NbAg4 (R-3m) by DFT (r2SCAN) -> volume per atom 17.4 Å³/atom
cubic Ni4VY (F-43m, #216) by PBEsol+DMFT (remark: not the ground state) -> highest long-lived on-site d-electron moment in the paramagnetic (PM) phase 2.786 μ_B, maximum equal-time d-shell moment 3.095 μ_B
tetragonal Ba2BiN4V (P4mm, #99), at p = 8 GPa by DFT (r2SCAN) -> volume per atom 16.7 Å³/atom
Ti8Ru3Cu5 (P4mm) by DFT (PBEsol) -> DOS within ~0.4 eV of EF 0.991 states/eV per atom
orthorhombic AlCo2NbRu2 (Imm2, #44) by PET-OMat-S (machine-learned potential) -> lowest zone-centre optic mode frequency (negative when imaginary) -70.72 cm-1
tetragonal BaS5Sr4 (I4/mmm, #139) by DFT (PBEsol) (remark: without LO-TO splitting) -> maximum zone-center phonon frequency (no LO-TO splitting) 262 cm-1
trigonal Hg2SSnTe2 (P-3m1, #164) by DFT (r2SCAN) -> DOS within ~0.2 eV of EF 0.279 states/eV per atom
monoclinic Al2BiIn8P8Sb (Pm, #6), +1% biaxial strain parallel to (010) by vdW-DF2 -> volume per atom 30.0 Å³/atom